Formula & Symmetry & Functional & Permittivity at 633 nm (ε1) & Permittivity at 633 nm (ε2) \\
\hline
In4 Ni2 Sc3 & No. 174 & r2SCAN & 2.9 & 25 \\
Ba2PtAu3Ge4 & P-4m2 & r2SCAN & -1.5 & 15 \\
Al1 Pd4 Sn3 Y2 & No. 115 & r2SCAN & -4.5 & 10 \\
Ir3 Pd1 & No. 139 & r2SCAN & -28 & 35 \\
MgVRh & I4/mmm & r2SCAN & -2.7 & 33 \\
Ca1 Cu1 Ga4 & No. 63 & r2SCAN & -22 & 33 \\
Bi1 Ga1 In2 & No. 123 & r2SCAN+rVV10 & -42 & 27 \\
Ag3 Mg1 & No. 139 & r2SCAN & -17 & 1.8 \\
LaRuAl & Pnma & r2SCAN & -2.5 & 25 \\
P1 Sc4 Se3 & No. 139 & r2SCAN & -0.34 & 2.7 \\
Al9 Pd2 Y1 & No. 141 & r2SCAN & -14 & 28 \\
B2 C1 Nd1 Rh2 & No. 139 & r2SCAN & 4.1 & 17 \\
Si6 Ta2 W1 & No. 21 & r2SCAN & 23 & 19 \\
Ga1 Hf1 Pt1 & No. 189 & r2SCAN & 16 & 20 \\
Ge2 In3 Rh1 Y3 & No. 189 & r2SCAN & 11 & 21 \\
Ga1 Ir1 Mg1 Pd1 & No. 216 & r2SCAN & -6.0 & 13 \\
Au1 Yb1 & No. 221 & r2SCAN & -6.6 & 5.5 \\
Eu1 Lu1 Pd2 & No. 123 & r2SCAN & -7.1 & 14 \\
Au3 Ca2 Sn1 Zn4 & No. 115 & r2SCAN & -11 & 20 \\
Ga2 La8 Pd1 & No. 12 & r2SCAN & -8.1 & 25 \\
Mo3 Pd1 V4 & No. 123 & r2SCAN & -9.7 & 30 \\
Ir1 Ti1 Zn3 & No. 11 & r2SCAN & 0.92 & 26 \\
Au1 Cu2 Sr2 & No. 12 & r2SCAN & -5.4 & 11 \\
ScMgNi & I4mm & r2SCAN & -1.3 & 11 \\